DFT results

| compound | symmetry | case | functional | remark | result |
|---|---|---|---|---|---|
| HfTi2VS8 | Pmmm | +2% biaxial strain in the (100) plane | PBE | - | volume 21 Å³ per atom |
| MnP-type nickel monosilicide | Pnma, no. 62 | +2% uniaxial strain along [001], other dimensions held | PBE | - | electronic density of states near the Fermi level (within about 0.2 eV) 0.308 states/eV per atom; strain-induced change in total energy 3.230 meV/atom; uniaxial stress (tension positive) 4.193 GPa |
| Pb₂TiNbO₆ | P4/mmm, no. 123 | - | r2SCAN | doubtful: it includes the strain energy of another functional's geometry | formation energy per atom -2.4 eV/atom |
| Cd₃Y₂Al₃ | P6̄m2, no. 187 | - | PW91 | - | volume 25 Å³ per atom |